formula & case & functional & remark & quadrupole coupling C_Q of ⁶⁷Zn [MHz] \\
\hline
amorphous InGaZnO$_4$ with a low mass density of 5.53 g cm⁻³ & Zn atom (bonded to 4 O; to 5 O without the defect; 2.18 Å from the defect) at an O vacancy (charge 0; the missing O was bonded to 1 In, 1 Ga and 2 Zn; nearest metals In at 1.9 Å, Zn at 2.0 Å, Zn at 2.2 Å, Ga at 2.3 Å and Zn at 3.6 Å) & HSE06 on r2SCAN geometries & such values missed their lab check; a learned potential made the glass; the sign means little, as η is near 1 & -15.0 \\